Computed values

At the PET-OMat-S (machine-learned potential) level, PtPdNi4 (R-3m) shows a formation energy from the elements of 0.3 eV per atom.
According to RPBE, Sn₃Ge₂SiN₈ (Pm, no. 6) (remark: doubtful: it includes the strain energy of another functional's geometry) has a formation energy from the elements of 0.2 eV per atom.
According to SevenNet-l3i5 (machine-learned potential), TaNb₂C₃ (Amm2, no. 38) has a formation energy from the elements of -0.1 eV per atom.
At the DFT (PBE) level, MgSn₂O₃ (P2₁/m, no. 11) shows a formation energy from the elements of -1.6 eV per atom.
At the rSCAN level, RuMnO₄ (Cmmm, no. 65) (remark: doubtful: it includes the strain energy of another functional's geometry) shows a formation energy from the elements of -1.6 eV per atom.
According to DFT-LDA, Ge₉Si₂C₅ (Pm, no. 6) has a formation energy from the elements of 0.7 eV per atom.
At the DFT (PBEsol) level, PbFe2SnO6 (R3) shows a formation energy from the elements of -1.3 eV per atom.
According to MACE-MPA-0 (machine-learned potential), cubic perovskite lead metastannate has a formation energy from the elements of -1.5 eV per atom.
According to DFT (PBE), Cs₅AgSe₃ (P6̄2m, no. 189) has a formation energy from the elements of -0.9 eV per atom.
At the DFT (PBE) level, α-sodium disulfide (remark: doubtful: it includes the strain energy of another functional's geometry) shows a formation energy from the elements of -0.8 eV per atom. As measured, it has a formation enthalpy of -397 kJ/mol for Na2S2 (298 K).
According to DFT (PBE), HfTaSi₂ (Cmmm, no. 65) has a formation energy from the elements of -0.3 eV per atom.
At the PET-OMat-S (machine-learned potential) level, Rb₂Ge₂Br₃I₃ (Cm, no. 8) shows a formation energy from the elements of -1.1 eV per atom.